{"compound": "Ruddlesden-Popper Sr4Ti3O10 in which potassium occupies 1 of the Sr sites and tantalum occupies 1 of the Ti sites in each 2-formula-unit cell", "system": "energetically preferred among sampled configurations, mechanically free, C2 structure", "method": "r2SCAN+rVV10", "remark": "not checked against measurements", "mean bond length of Sr [Å]": 2.702, "shortest bond of Sr [Å]": 2.504, "effective coordination number of Sr": 10.0, "largest displacement of Sr from its ideal site [Å]": 0.20, "mean bond length of K [Å]": 2.720, "shortest bond of K [Å]": 2.537}